First-principles data

RPBE//rev-vdW-DF2 run on reaction Al(acac)(CH3)* → Al(acac)* + CH3* on Al/Cu-terminated θ-CuAl2(101), acac: acetylacetonate (remark: this method puts whole depositions too far uphill) finished: ΔE_rxn (species adsorbed separately) = 0.57 eV
r²SCAN+rVV10 run on tetragonal (P42/nmc) Hf0.5Zr0.5O2 with Mg on 6.25% of the cation sites and Nb on 12.5% of the cation sites, stress-free, one quasi-random Hf13Zr13Nb4Mg2O64 cell (remark: the tetragonal cell is distorted, and is tetragonal only on average) finished: V per cation = 33.15 Å³
DD-r²SCAN run on baddeleyite-type HfO2, W at an interstitial site, net magnetization 1 μB (q = +3), 0 μB (q = +2) (remark: such values missed their lab check) finished: Franck–Condon shift dFC in charge state +3, from the geometry of charge state +2 = 0.90 eV, Huang–Rhys factor in charge state +3, starting from the geometry of charge state +2 = 26, 1D effective phonon energy ħΩ, charge +3, +3/+2 CCD = 28 meV, Franck–Condon shift dFC in charge state +2, from the geometry of charge state +3 = 0.87 eV, Huang–Rhys factor in charge state +2, starting from the geometry of charge state +3 = 25, 1D effective phonon energy ħΩ, charge +2, +3/+2 CCD = 27 meV
HISS run on diamond cubic Si, complex of substitutional Ga and substitutional Sn, net magnetization 0 μB (q = +1), 1 μB (q = 0) (remark: one charge would lose its carrier to a band) finished: offset ΔQ of the potential energy curve minima for charge states +1 and 0 = 1.64 amu^½ Å, ΔR_max between charge states +1 and 0 = 0.11 angstrom
TASK on r²SCAN+rVV10 geometries run on Mo/o-Hf0.5Zr0.5O2/Mo stack in short circuit ((001)-oriented Pca2_1 film, (110)-oriented metal), 8 cation planes, ordered cation sublattice, film's in-plane lattice imposed on bcc Mo, abrupt monodomain model, top interface with Sc on all outermost cation sites and a deficit of 1/2 O per such site, P (from cubic fluorite) pointing toward the bottom interface (remark: not checked against measurements) finished: Δ(E_CBM − EF) at the top interface relative to the stoichiometric termination = 1.00 eV
r2SCAN run on amorphous InGaZnO4 of low density (5.24 g/cm³), O atom (bonded to 1 In, 2 Ga and 1 Zn; 3.77 Å from the defect) at interstitial H (charge -1; as a hydroxyl; nearest metals Zn at 2.6 Å, In at 2.7 Å, Ga at 3.4 Å, Ga at 3.5 Å and Zn at 3.6 Å) (remark: not checked against measurements; a learned potential made the glass; metals trap two of the electrons, and in HSE06 such forms are almost never as stable as charge +1; includes a lasting rearrangement of the glass; without the cell's charged background, about 0.2 eV higher per unit of positive charge; with the core hole its sign may differ) finished: ΔEB(O 1s, initial state) with respect to the pristine-film O average = 0.94 eV, initial-state contribution to the O 1s binding energy shift, referenced to the same atom with no defect present = 0.07 eV
r2SCAN run on Sb substituting for Si at the coincidence interface of Si-terminated CoSi2(111) with bcc Ta(110), substituting on the most compressed Si site, one solute atom per 1.22 nm², matched at 5:8 surface cells, rotated by 24.7°, Ta strained by 0.5% and -1.5% (remark: not checked against measurements; an idealized interface, with no sites tried inside the Ta) finished: segregation energy from substitutional solution in the CoSi2 bulk (negative when the solute is bound) = 0.42 eV
r²SCAN+rVV10 run on low-cristobalite SiO2(101) (single-silanol coverage: 4.9 nm⁻²), band of the rock of CH3 bonded to C (mixed with the twist of CH2 bonded to C and Mo; the higher in wavenumber of 2 such; one mode per cell) at the reacting site after the step O-MoCl4* + BEt3 → O-MoEtCl3* + BEt2Cl (earlier: MoCl5 binds at O-H and loses Cl as HCl), simulation cell of 1.6 nm² (remark: the product may have lower forms) finished: portion of the band attributable to the stated motion = 51 %
r²SCAN ΔSCF on r²SCAN+rVV10 geometries run on hydroxylated wurtzite ZnO(0001) (5.6 bridging OH/nm²), surface Zn atom (bonded to 3 O, and to N of the adsorbate; 1.2 Å below the adsorbate-free surface's top heavy atom; one of 2 alike) beside intact adsorbed SiMe2(NMe2)2, 0.92 nm⁻² coverage (remark: its lab check passed, but had no case like this; the slab has an unscreened polarization field; a bond of the surface opens) finished: final-state relaxation term in BE(Zn 2p3/2) − BE(substrate Zn 2p3/2) = 0.04 eV
G0W0@ωB97X-D3(BJ)//ωB97X-D3(BJ) run on gaseous In(OH2), name: aquaindium (remark: not checked against measurements) finished: binding energy of occupied level 7 counted down from the HOMO, degenerate levels counted once = 23.5 eV, binding energy of occupied level 8 counted down from the HOMO, degenerate levels counted once = 23.7 eV, binding energy of occupied level 9 counted down from the HOMO, degenerate levels counted once = 33.5 eV
rev-vdW-DF2 run on Ir(111) (clean), band of the bend of CH bonded to two C and Co (mixed with the C-C stretch of CH bonded to two C and Co; the 3rd highest in wavenumber of 6 such; 2 modes per cell) at the reacting site after the step CoCp(CO)2 → Co(C5H5)(CO)* + CO*, simulation cell of 1.0 nm² (remark: not checked against measurements; the product may have lower forms) finished: infrared intensity per cell for polarization perpendicular to the surface = 0.7 km/mol
r²SCAN on r²SCAN+rVV10 geometries run on NH/TiN(111) (1 ML, bulk-continuation N sites), intact adsorbed AlEt3, 1.08 nm⁻² coverage (remark: an idealized termination) finished: work function Φ of the adsorbate/substrate system = 4.02 eV
LC-ωPBE-D3(BJ)/SMD//B3LYP-D4 run on the aqueous oxidation of the Ge-Ge bond of GeH(OH)2-GeH3 (a cluster model of germanium) by H2SO5, 3 further explicit waters, etchant at 1 mol/L, its parts already together, multistep oxidation (remark: this method missed its lab check; the change with temperature is unreliable; B3LYP-D4 and ωB97M-V disagree, so the saddle may be misplaced; ωB97M-V's barriers for Ge and SiGe are far above those from measured etch rates) finished: per-bond log10 TST rate (rate in s⁻¹) for 1 M preassociated etchant at T = 80 °C = -6.7, per-bond log10 TST rate (rate in s⁻¹) for 1 M preassociated etchant at T = 130 °C = -5.5
r²SCAN-D4/SMD//B3LYP-D4 run on GeH(GeH3)(OH)-GeH3 + H2O + H3O⁺ in water, Ge-Ge bond cleavage by acid hydrolysis (cluster model of germanium), microsolvated by 3 additional H2O, c(etchant) = 1 mol/L, direct path without an adduct (remark: this method missed its lab check; probably too high, as the hydronium must stay beside the bond; ωB97M-V's barriers for Ge and SiGe are far above those from measured etch rates) finished: ΔG‡ at 25 °C (maximum rise in G from the reactants or any prior minimum) = 165.5 kJ/mol, log10(k_Eyring/s⁻¹) per bond at 25 °C with 1 mol/L etchant = -16.2
r²SCAN on r²SCAN+rVV10 geometries run on bare 4H-SiC(11-20), surface C atom (bonded to 3 Si, and to Si of the adsorbate; 0.1 Å above the adsorbate-free surface's top heavy atom) beside reacted SiMe3(NMe2) (split into C4H12NSi (on C and Si) and CH3 (on Si)), coverage 0.93 per nm² (remark: other products may be lower) finished: C Bader charge (ground state) = -2.73 e, q_Bader(C) with the core hole (hole charge included) = -2.37 e
r²SCAN+rVV10 run on initially bare Ru(10-10), after adsorbing 26.2 F per nm², removal of one surface atom as RuF4(g), 0.92 nm² cell (remark: not checked against measurements; a rebuilt layer, which a real surface needn't reach; an upper bound; its electronic state is in doubt) finished: lowest removal energy found among the sites, with any ligands supplied by the surface = 2.70 eV